Computed values

Formula & Symmetry & Case & Functional & Remark & Result \\
\hline
bare In0.5Ga0.5As(110) & - & N atom (bonded to 2 H and C, and to Ga of the surface) of intact adsorbed aniline, coverage 0.69 per nm² & r²SCAN on r²SCAN+rVV10 geometries & the alloy is an ordered stand-in & Bader atomic charge q(N) in the electronic ground state -1.26 e; net Bader charge of the core-ionized nitrogen atom, core-hole charge included -1.28 e; screening electrons gained by the adsorbate with the core hole (Bader count, which overstates charge transfer) 0.28 \\
clean (100) surface of TiN & - & N atom (bonded to 2 C and Hf) of intact adsorbed Hf(NEtMe)4, θ = 0.56 nm⁻² & r²SCAN on r²SCAN+rVV10 geometries & - & Bader atomic charge q(N) in the electronic ground state -1.27 e \\
hydroxylated anatase TiO$_2$(001) at a terminal OH coverage of 4.7 nm⁻² & - & N atom (in C8H25N4Ti; bonded to 2 C and Ti; accepting an H bond from O; one of 3 alike) of reacted Ti(NMe2)4 (turned into C8H25N4Ti (with H from the slab, on O)), θ = 0.78 nm⁻² & r²SCAN on r²SCAN+rVV10 geometries & the real surface's full reconstruction is left out; other products may be lower & Bader atomic charge q(N) in the electronic ground state -1.23 e; net Bader charge of the core-ionized nitrogen atom, core-hole charge included -1.19 e; screening electrons gained by the adsorbate with the core hole (Bader count, which overstates charge transfer) 0.15; initial-state N 1s CLS range over like atoms (max − min) 0.42 eV \\
bare (10$\bar{1}$0) face of beta-Si$_3$N$_4$ & - & surface N atom (bonded to 3 Si; 2.0 Å below the adsorbate-free surface's top heavy atom) beside reacted BCl3 (split into BCl2 (on N) and Cl (on Si)), θ = 0.76 nm⁻² & r²SCAN on r²SCAN+rVV10 geometries & other products may be lower & Bader atomic charge q(N) in the electronic ground state -2.31 e; net Bader charge of the core-ionized nitrogen atom, core-hole charge included -1.74 e \\
aluminum nitride (AlN) & - & pair made of substitutional Hf on the Al site and substitutional Si on the Al site (Hf$_{\mathrm{Al}}$–Si$_{\mathrm{Al}}$), charge 0, atom: N with 1 Si at 1.83 Å, 2 Al at 1.85 to 1.87 Å and 1 Hf at 2.10 Å, 1.8 Å from the defect & r2SCAN & - & ground-state q$_{Bader}$(N) -2.21 e; change in N Bader charge relative to the perfect crystal 0.19 e \\
Si2N2O & Cmc21 & C on N's site next to N on O's site, charge +2 & r2SCAN & - & net atomic charge from Bader analysis for one N atom 3.7 Å from the center of the defect -2.30 e; net atomic charge from Bader analysis for one Si atom 3.8 Å from the center of the defect 3.14 e; net atomic charge from Bader analysis for one N atom 3.9 Å from the center of the defect -2.29 e; net atomic charge from Bader analysis for one O atom 4.1 Å from the center of the defect -1.62 e \\
Al$_2$O$_3$(0001) (α phase, clean surface) & - & N atom (bonded to 2 C and Ta, and to Al of the surface; N-C 1.48 to 1.49 Å, N-Ta 2.44 Å, N-surface Al 1.94 Å) of intact adsorbed Ta(NMe2)5, θ = 0.73 nm⁻² & r²SCAN on r²SCAN+rVV10 geometries & partly dissociated, with a bond stretched by over 18%; at best metastable, as a reacted form is lower & Bader atomic charge q(N) in the electronic ground state -1.38 e; net Bader charge of the core-ionized nitrogen atom, core-hole charge included -1.26 e; screening electrons gained by the adsorbate with the core hole (Bader count, which overstates charge transfer) 0.13 \\
surface-hydroxylated m-ZrO$_2$(001) (7.5 OH_br/nm²) & - & N atom (in C9H24N3Zr; bonded to 2 C and Zr, and to Zr of the surface) of the adsorbed product of the step O-H* + Zr(NEtMe)4 → O-Zr(NEtMe)3* + HNEtMe, θ = 0.93 nm⁻² & r²SCAN on r²SCAN+rVV10 geometries & the product may have lower forms & Bader atomic charge q(N) in the electronic ground state -1.30 e; net Bader charge of the core-ionized nitrogen atom, core-hole charge included -1.21 e; screening electrons gained by the adsorbate with the core hole (Bader count, which overstates charge transfer) 0.21 \\
Ru(0001), with a full layer of H in fcc hollows & - & N atom (in a molecule with no bond to the surface; bonded to 2 C and Si) of intact adsorbed SiMe3(NMe2), coverage 0.99 per nm² & r²SCAN on r²SCAN+rVV10 geometries & - & Bader atomic charge q(N) in the electronic ground state -1.49 e \\
wurtzite GaN & P63mc & Mg on Ga's site next to interstitial Li, charge 0 & r2SCAN & - & net atomic charge from Bader analysis for one N atom 1.7 Å from the center of the defect -1.76 e; avg. Bader charge (2 N sites, 2.0 Å from defect center) -1.73 e; avg. Bader charge (4 Ga sites, 2.7 Å from defect center) 1.58 e; avg. Bader charge (2 N sites, 2.9 Å from defect center) -1.66 e; partial charge q from Bader analysis of one N atom 3.1 Å away from the defect center, the lower in signed value of 2 types there -1.74 e; partial charge q from Bader analysis of one N atom 3.1 Å away from the defect center, the higher in signed value of 2 types there -1.62 e \\
hydroxylated monoclinic HfO2(-111), with 2.3 terminal OH and 2.3 bridging OH per nm² & - & N atom (bonded to O and Co) of intact adsorbed Co(CO)3(NO), coverage 0.76 per nm² & r²SCAN on r²SCAN+rVV10 geometries & a bond of the surface opens & Bader atomic charge q(N) in the electronic ground state 0.07 e; net Bader charge of the core-ionized nitrogen atom, core-hole charge included -0.33 e; screening electrons gained by the adsorbate with the core hole (Bader count, which overstates charge transfer) 0.25 \\
hexagonal BN & - & pair made of substitutional C on the B site and a vacant B site (C$_{\mathrm{B}}$–Vac$_{\mathrm{B}}$), at the measured lattice, charge -2, atom: N with 1 C at 1.28 Å and 1 B at 1.41 Å, 1.3 Å from the defect & r2SCAN & - & ground-state q$_{Bader}$(N) -1.67 e; change in N Bader charge relative to the perfect crystal 0.55 e \\
hydroxylated hexagonal La2O3(0001), with 10.0 OH per nm² & - & N atom (in C7H12NOZr; bonded to 2 C and Zr; accepting an H bond from O) of the adsorbed product of the step O-Zr(C5H5)(NMe2)2* + H2O → O-Zr(C5H5)(NMe2)(OH)* + HNMe2 (earlier: ZrCp(NMe2)3 binds at O-H and loses NMe2 as HNMe2), coverage 0.83 per nm² & r²SCAN on r²SCAN+rVV10 geometries & one of several forms of this termination; the surface is metastable, as it has a lower form; the product may have lower forms & Bader atomic charge q(N) in the electronic ground state -1.27 e \\
bare Co(0001) & - & N atom (bonded to 3 C, and to Co of the surface) of intact adsorbed NMe3, coverage 1.19 per nm² & r²SCAN on r²SCAN+rVV10 geometries & - & Bader atomic charge q(N) in the electronic ground state -1.10 e; net Bader charge of the core-ionized nitrogen atom, core-hole charge included -1.14 e; screening electrons gained by the adsorbate with the core hole (Bader count, which overstates charge transfer) 0.35 \\
clean Ge(100)-p(2×2) with buckled dimers & - & N atom (bonded to 2 N) of intact adsorbed benzotriazole, θ = 0.78 nm⁻² & r²SCAN on r²SCAN+rVV10 geometries & - & Bader atomic charge q(N) in the electronic ground state -0.03 e \\
Ta2AlC & P63/mmc & N trapped at a vacancy of C, N next to 6 Ta & r2SCAN & - & QTAIM atomic charge q(N) -1.76 e; volume of the N atom's Bader basin 9.8 Å^3 \\
α-cristobalite SiO2(101) with 4.9 single silanols per nm² & - & N atom (in C7H14HfN3; bonded to H, N and Hf; accepting an H bond from O, donating an H bond to O) of the adsorbed product of the step O-Hf(C5H5)(NMe2)2* + N2H4 → O-Hf(C5H5)(NMe2)(NHNH2)* + HNMe2 (earlier: HfCp(NMe2)3 binds at O-H and loses NMe2 as HNMe2), coverage 0.61 per nm² & r²SCAN on r²SCAN+rVV10 geometries & the product may have lower forms & Bader atomic charge q(N) in the electronic ground state -0.94 e; net Bader charge of the core-ionized nitrogen atom, core-hole charge included -0.89 e; screening electrons gained by the adsorbate with the core hole (Bader count, which overstates charge transfer) 0.15 \\
clean NiSi(010) surface (indexed in Pnma with b as the shortest axis) & - & N atom (in C8H24N4Ta; bonded to 2 C and Ta; one of 2 alike) of reacted Ta(NMe2)5 (split into C8H24N4Ta (on Ni and Si) and C2H6N (on Ni and Si)), θ = 0.44 nm⁻² & r²SCAN on r²SCAN+rVV10 geometries & the thin slab distorts; the surface is metastable, as it has a lower form; other products may be lower & Bader atomic charge q(N) in the electronic ground state -1.25 e; initial-state N 1s CLS range over like atoms (max − min) 0.33 eV \\
Rh(111) (clean surface) & - & N atom (in a molecule with no bond to the surface; bonded to 2 C and Si) of intact adsorbed SiH3(NiPr2), θ = 1.01 nm⁻² & r²SCAN on r²SCAN+rVV10 geometries & at best metastable, as a reacted form is lower & Bader atomic charge q(N) in the electronic ground state -1.55 e \\
clean (110) surface of InP & - & N atom (in NH2; bonded to 2 H, and to In of the surface) of the adsorbed product of the step NH3 → NH2* + H* (NH3 dissociates at a bond to H), θ = 0.68 nm⁻² & r²SCAN on r²SCAN+rVV10 geometries & the product may have lower forms & Bader atomic charge q(N) in the electronic ground state -1.29 e; net Bader charge of the core-ionized nitrogen atom, core-hole charge included -1.23 e; screening electrons gained by the adsorbate with the core hole (Bader count, which overstates charge transfer) 0.39 \\
clean (110) surface of GaAs & - & N atom (bonded to 2 C and Si; one of 2 alike) of intact adsorbed SiH(NMe2)3, θ = 0.74 nm⁻² & r²SCAN on r²SCAN+rVV10 geometries & - & Bader atomic charge q(N) in the electronic ground state -1.59 e; net Bader charge of the core-ionized nitrogen atom, core-hole charge included -1.34 e; screening electrons gained by the adsorbate with the core hole (Bader count, which overstates charge transfer) 0.13 \\